First-principles data

Ca2AgZn2 (Immm)
functional: PBEsol
density of states within about 0.2 eV of the Fermi energy: 0.586 states/eV per atom
G_Hill: 22.14 GPa
Hill-averaged Young's modulus: 57.54 GPa
direction-averaged Drude plasma frequency: 5.084 eV
orientationally averaged ρλ figure of merit: 12.51 10⁻¹⁶ Ω m²
Hill-averaged Poisson ratio: 0.300

VCr3B2 (Fmm2), uniaxially strained by -0.8% along [001]
functional: r²SCAN+rVV10
density of states within about 0.2 eV of the Fermi energy: 0.740 states/eV per atom
energy difference ΔE with respect to the unstrained lattice: 0.844 meV per atom
uniaxial stress (tension positive): -3.546 GPa

V5Ga (Cmmm)
functional: optB88-vdW
density of states within about 0.2 eV of the Fermi energy: 1.037 states/eV per atom

L12 Au3Cu
functional: WC
remark: doubtful
density of states within about 0.2 eV of the Fermi energy: 0.323 states/eV per atom